{"compound": "GaSb₃O₆", "space_group": "P2₁", "method": "r2SCAN+rVV10 with the gap of HSE06, with independent particles", "imaginary refractive index k of the film at 193 nm": 1.10, "optical constant n of the film at a wavelength of 193 nm": 2.22}